Formula & Symmetry & Case & Method & Remark & Result \\
\hline
KBaHgBi & F-43m & - & r²SCAN & - & V/N 37.2 Å³/atom \\
LiLa2FeO6 & R-3 & -0.75% [0001] uniaxial strain & HSE06 & not the ground state & directionally averaged hole effective mass (harmonic mean) 1.507 m₀; maximum atom-resolved spin moment 2.708 Bohr magnetons; energy relative to the unstrained structure 0.451 meV/atom; stress along the uniaxial loading direction (positive for tension) -1.726 GPa \\
CrAlF6 & P4/mmm & P4/mmm order with 67% unlike pairs & r²SCAN & - & magnetic moment per atom 0.38 Bohr magnetons per atom \\
TlHgSbBr6 & P312 & - & HSE06 & - & calculated Eg^dir 2.939 eV; directionally averaged hole effective mass (harmonic mean) 1.660 m₀ \\
Zr2MnIr2RuAl2 & P-4m2 & - & PBEsol & - & density of electronic states g(E) within roughly 0.2 eV on either side of the Fermi level 0.611 states/eV per atom; spin polarisation of the electronic states near the Fermi level -81.20 %; maximum atom-resolved spin moment 0.946 Bohr magnetons \\
Zr4C3 & R-3m & - & r2SCAN+rVV10 & - & V/N 14.9 Å³/atom \\
TiTaO4 & I-4m2 & +1.6% biaxial strain parallel to (001), zero out-of-plane strain & LAK & - & density of electronic states g(E) within roughly 0.2 eV on either side of the Fermi level 0.251 states/eV per atom; spin polarisation of the electronic states near the Fermi level 73.47 %; maximum atom-resolved spin moment 0.725 Bohr magnetons \\
ordered In0.5Ga0.25Al0.25N & Imm2 & under biaxial strain of -1% in the (001) plane & GFN1-xTB (tight binding) & - & energy relative to the unstrained structure 0.939 meV/atom; mean in-plane stress σ∥ (positive = tensile) -0.972 GPa \\
LaPdZn & Pnma & -2% [001] uniaxial strain & r²SCAN & - & longest Zn bond length in the first coordination shell 2.750 angstrom; mean transverse normal strain 0.889 % \\
Ti3VO8 & Immm & +1.5% biaxial strain parallel to (100), zero out-of-plane strain & HSE06 & - & magnetic moment per atom 0.08 Bohr magnetons per atom \\
KHCl2 & R-3m & - & TM & doubtful: it includes the strain energy of another functional's geometry & relative total energy (P21/m phase taken as zero) 31.47 meV/atom \\
Ir2B3 & P6_3/mmc & - & HSE06 & - & heat of formation -0.19 eV/atom \\
ordered Mg0.5Cd0.5Pd2Ga & P4/mmm & - & MACE-MPA-0 (machine-learned potential) & - & B0 116 GPa \\
PbSnBeSe3 & I4mm & - & PBEsol & - & V/N 24.1 Å³/atom \\
Ti6IrS2 & P-62m & - & LDA & doubtful: it includes the strain energy of another functional's geometry & heat of formation -0.98 eV/atom \\
Sr5Bi2OSe & P4/mmm & - & SG4 & - & conduction-band effective mass 0.16 m₀ \\
La2Pd4Pt2Ga & C2/m & - & HSE06 & - & calculated band gap 0.00 eV \\
C16H10ZnN4O2 & P-1 & +2.4% [100] uniaxial strain & r2SCAN+D3(BJ) & - & calculated Eg^dir 2.707 eV \\
ordered Mg0.4Hg0.6Te & I-4m2 & - & HSE06 & - & calculated Eg^dir 1.045 eV; median photon energy hν for optical transitions 4.189 eV \\
ordered Sn0.5Ge3.5C & I-4m2 & +0.75% [100] uniaxial strain & PBEsol & - & energy relative to the unstrained structure 0.410 meV/atom; stress along the uniaxial loading direction (positive for tension) 0.899 GPa \\
Pb4Sn3Se2Te5 & R3m & - & LDA & doubtful: it includes the strain energy of another functional's geometry & heat of formation -0.39 eV/atom \\
CrV2WN4 & P-6m2 & P-6m2 order with 9% unlike pairs & r²SCAN & - & crystal density 9.178 g cm⁻³; avg. NN distance rNN 2.075 angstrom; lattice constant a 2.774 angstrom; lattice constant c 21.39 angstrom \\
Ca3Ta2O3Se4 & P63 & - & PBEsol & - & crystal density 5.974 g cm⁻³; avg. NN distance rNN 2.279 angstrom; lattice constant a 9.781 angstrom; lattice constant c 5.678 angstrom; Se-site bond distance averaged over the first neighbor shell 2.627 angstrom \\
Ge3N & Cmmm & - & rev-vdW-DF2 & - & lowest optical phonon frequency at Γ (imaginary shown as negative) -142.8 cm^-1 \\